Computed values

crystal & symmetry & theory & effective density of states in the valence band at 300 K [cm⁻³] & valence-band separation E$_{v1}$ − E$_{v2}$ within the VBM spin channel [eV] & ΔE to VB top of opposite spin [eV] \\
\hline
CsSrVBr6 & P312 & r2SCAN+U+rVV10 & 4.8e+20 & 0.05 & 0.47 \\